Calculated properties

formula, space group, case, functional, remark, "peak traction (in rigid separation, estimated at r2SCAN's peak opening) [GPa]"
SrO, No. 225, "cleavage fracture on (111) planes, cut between atomic planes 1.49 Å apart, with Sr outermost on one side and O on the other", PBEsol on rescaled r²SCAN geometries, not checked against measurements, 40.3
BP, No. 216, "cleavage fracture on (111) planes, cut between atomic planes 1.96 Å apart, with B outermost on one side and P on the other", r²SCAN+rVV10 on r²SCAN geometries, not checked against measurements, 40.2